compound, functional, result
cubic magnesium phosphide (110) deposited on tetragonal bismuth oxyselenide (103), r2SCAN+rVV10 with HSE06 band edges, valence offset (film less substrate) -0.07 eV
Au(111) on Ca-ended CaSnO3(010) (orthorhombic perovskite structure), r2SCAN+rVV10 with HSE06 band edges, electron barrier 1.78 eV
tetragonal Ag2BaGeS4(001)/monoclinic hafnium oxide (11-1), r2SCAN+rVV10, work of separation 0.55 J/m²; shortest distance across 2.34 Å; interface dipole 0.18 eV
GaAs/Zn0.6875Mg0.3125Se on GaAs(110), HSE06 + spin-orbit coupling, hole barrier from the first layer into the second 1.168 eV; theoretical first layer's gap 1.304 eV; theoretical second layer's gap 2.597 eV